Calculated properties

r²SCAN predicts that Sc12PdIn3 (P4/mmm) has a Sc-3d N(E_F) per eV per Sc atom of 0.88, a Pd-4d N(E_F) per eV per Pd atom of 0.23, an In-5s N(E_F) per eV per In atom of 0.006 and an In-5p N(E_F) per eV per In atom of 0.24.
r²SCAN predicts that Y2CuSn (P21/m) has an Y-4d N(E_F) per eV per Y atom of 0.69, a Cu-3d N(E_F) per eV per Cu atom of 0.073, a Sn-5s N(E_F) per eV per Sn atom of 0.009 and a Sn-5p N(E_F) per eV per Sn atom of 0.13.
r2SCAN+rVV10 gives VTaSe3 (C2/m) a Ta-5d N(E_F) per eV per Ta atom of 0.18, a V-3d N(E_F) per eV per V atom of 0.47 and a Se-4p N(E_F) per eV per Se atom of 0.053.
r2SCAN+rVV10 gives In11Se16 (P-4m2) an In-5s N(E_F) per eV per In atom of 0.13, an In-5p N(E_F) per eV per In atom of 0.060 and a Se-4p N(E_F) per eV per Se atom of 0.080.
r²SCAN gives Zn4Rh5Mo (P4/mmm) a Mo-4d N(E_F) per eV per Mo atom of 1.06, a Rh-4d N(E_F) per eV per Rh atom of 0.65 and a Zn-3d N(E_F) per eV per Zn atom of 0.019.
r2SCAN+rVV10 predicts that Rb3Sb2OCl10 (I4/mmm) has a Sb-5s N(E_F) per eV per Sb atom of 0.65, a Sb-5p N(E_F) per eV per Sb atom of 0.006, an O-2p N(E_F) per eV per O atom of 0.008 and a Cl-3p N(E_F) per eV per Cl atom of 0.24.
r²SCAN predicts that Pd2TaTi (P4/mmm) has a Ti-3d N(E_F) per eV per Ti atom of 1.05, a Ta-5d N(E_F) per eV per Ta atom of 1.00 and a Pd-4d N(E_F) per eV per Pd atom of 0.28.
r²SCAN predicts that MgZr3Zn2 (P4/mmm) has a Zr-4d N(E_F) per eV per Zr atom of 0.39 and a Zn-3d N(E_F) per eV per Zn atom of 0.005.